compound, system, theory, remark, result
gaseous FeF2(CO)4, name: tetracarbonyldifluoroiron, r²SCAN-D4//ωB97X-D3(BJ), not checked against measurements, vertical detachment energy (VDE) of the structurally rearranged anion 3.53 eV
gaseous MoCpCl(CO)2, name: dicarbonylchloro(cyclopentadienyl)molybdenum, ωB97M-V//ωB97X-D3(BJ), not checked against measurements; spin-contaminated, VDE of the anion 2.37 eV
gaseous Mo(O)EtCl, name: chloro(ethyl)oxomolybdenum, CCSD(T)//ωB97X-D3(BJ), not checked against measurements, vertical detachment energy (VDE) of the structurally rearranged anion 2.34 eV
gaseous Co(acac), name: (acetylacetonato)cobalt, r²SCAN-D4//ωB97X-D3(BJ), "not checked against measurements; not a one-electron transition, so may not be a spectrum's first strong band", VDE of the anion 0.99 eV
gaseous Co(allyl)(CO), name: (allyl)(carbonyl)cobalt, PBE0-D3(BJ)//ωB97X-D3(BJ), "not checked against measurements; not a one-electron transition, so may not be a spectrum's first strong band", VDE of the anion 1.48 eV
gaseous WCp(NO), name: (cyclopentadienyl)(nitrosyl)tungsten, ωB97M-V//ωB97X-D3(BJ), not checked against measurements; spin-contaminated, VDE of the anion 1.50 eV
gaseous Zn(dmae)2, name: bis(2-dimethylaminoethoxo)zinc, ωB97M-V//ωB97X-D3(BJ), not checked against measurements; the ion is at best metastable, VDE of the anion 0.60 eV
gaseous Sc(NH2), name: amidoscandium, B2GP-PLYP-D3(BJ)//ωB97X-D3(BJ), not checked against measurements, VDE of the anion 0.67 eV
gaseous MoPhF5, name: pentafluoro(phenyl)molybdenum, ωB97M-V//ωB97X-D3(BJ), not checked against measurements; far from the other functionals, VDE of the anion 4.55 eV
gaseous CrO2(OH), name: hydroxodioxochromium, r²SCAN-D4//ωB97X-D3(BJ), not checked against measurements, VDE of the anion 2.63 eV
gaseous Ge(OH)(dmamp), name: (1-dimethylamino-2-methyl-2-propoxo)(hydroxo)germanium, r²SCAN-D4//ωB97X-D3(BJ), not checked against measurements; the ion is at best metastable, vertical detachment energy (VDE) of the structurally rearranged anion 0.68 eV
gaseous pyrazine, -, ωB97M-V//ωB97X-D3(BJ), not checked against measurements; more diffuse functions might bind the anion more; the ion is at best metastable, VDE of the anion 0.08 eV
gaseous GaMe3(OMe2), name: (dimethyl ether)trimethylgallium, PBE0-D3(BJ)//ωB97X-D3(BJ), not checked against measurements; the ion is at best metastable, VDE of the anion (dissociated into weakly bound fragments) 0.76 eV
gaseous RhCp(CO), name: carbonyl(cyclopentadienyl)rhodium, PBE0-D3(BJ)//ωB97X-D3(BJ), not checked against measurements, VDE of the anion 1.77 eV
gaseous CF3CF=CHF, "name: (Z)-1,2,3,3,3-pentafluoropropene", PBE0-D3(BJ)//ωB97X-D3(BJ), not checked against measurements; the ion is twisted about the double bond; the ion is at best metastable, VDE of the anion 1.61 eV
gaseous IrCp(CO)(SMe2), name: carbonyl(cyclopentadienyl)(dimethyl sulfide)iridium, B2GP-PLYP-D3(BJ)//ωB97X-D3(BJ), not checked against measurements; the ion is at best metastable, VDE of the anion (dissociated into weakly bound fragments) 2.23 eV
gaseous TaCl2Br, name: bromodichlorotantalum, B2GP-PLYP-D3(BJ)//ωB97X-D3(BJ), not checked against measurements, VDE of the anion 1.74 eV
gaseous PdH2, name: palladium dihydride, CCSD(T)//ωB97X-D3(BJ), not checked against measurements, VDE of the anion 2.74 eV
gaseous Mn(CO)4, name: tetracarbonylmanganese, B2GP-PLYP-D3(BJ)//ωB97X-D3(BJ), not checked against measurements; the double hybrid and the other functionals disagree; spin-contaminated, VDE of the anion 3.63 eV
gaseous Mo(CO)(PF3), name: carbonyl(trifluorophosphine)molybdenum, B2GP-PLYP-D3(BJ)//ωB97X-D3(BJ), not checked against measurements, VDE of the anion 1.81 eV
gaseous SiFCl3, name: trichlorofluorosilane, B2GP-PLYP-D3(BJ)//ωB97X-D3(BJ), not checked against measurements, VDE of the anion 2.78 eV
gaseous ZnEt2(NHMe2), name: (dimethylamine)diethylzinc, PBE0-D3(BJ)//ωB97X-D3(BJ), not checked against measurements; the ion is at best metastable, VDE of the anion (dissociated into weakly bound fragments) 0.31 eV
gaseous Ti(OiPr), name: isopropoxotitanium, PBE0-D3(BJ)//ωB97X-D3(BJ), not checked against measurements, VDE of the anion 0.67 eV
gaseous c-Si6H12, name: cyclohexasilane, PBE0-D3(BJ)//ωB97X-D3(BJ), not checked against measurements, VDE of the anion 1.26 eV